DFT-r2SCAN run on Cu (Fm-3m, cubic), H bound to a monovacancy, H adjacent to 5 Cu finished: shortest H-Cu distance = 1.80 Å, distance of H from the nearest ideal Cu site (a vacated one) = 1.69 Å